Simulation summary

Within r²SCAN with independent particles and HSE06's gap, where absorption reaches 1 per μm, γ-In2Se3 (P61) is found to have an absorption onset (α = 1 μm⁻¹) of 2.10 eV.
Within r²SCAN with independent particles and HSE06's gap, where absorption reaches 1 per μm, CuPt-ordered GaAlAs2 (R3m) is found to have an absorption onset (α = 1 μm⁻¹) of 1.78 eV.
Within r²SCAN with independent particles and HSE06's gap, where absorption reaches 1 per μm, beta-Ge3N4 (P63/m) (remark: 0.35 eV above the gap) is found to have an absorption onset (α = 1 μm⁻¹) of 4.10 eV.
Within r²SCAN with independent particles and HSE06's gap, where absorption reaches 1 per μm, monoclinic NdCuTe2 (P21/c) is found to have an absorption onset (α = 1 μm⁻¹) of 1.23 eV.
Within r²SCAN with independent particles and HSE06's gap, where absorption reaches 1 per μm, tetragonal Hg2GeSiP4 (I-4) (gap: HSE06, wavelength: 589, thickness: 500) is found to have an absorption onset (α = 1 μm⁻¹) of 1.72 eV.
monoclinic Sr2Cu2ZrSe5 (C2/m) (gap: HSE06, wavelength: 589, thickness: 500) was studied in r²SCAN with independent particles and HSE06's gap, where absorption reaches 1 per μm (remark: by direct transitions alone, 0.24 eV above the indirect gap), where its absorption onset (α = 1 μm⁻¹) equals 0.90 eV.
orthorhombic Ba2SiO4 (Pnma) (gap: HSE06, wavelength: 589, thickness: 500) was studied in r²SCAN with independent particles and HSE06's gap, where absorption reaches 1 per μm, where its absorption onset (α = 1 μm⁻¹) equals 6.72 eV.
Within r²SCAN with independent particles and HSE06's gap, where absorption reaches 1 per μm, AgGaTe2 (I-42d) (gap: HSE06, wavelength: 440, thickness: 500) is found to have an absorption onset (α = 1 μm⁻¹) of 1.33 eV.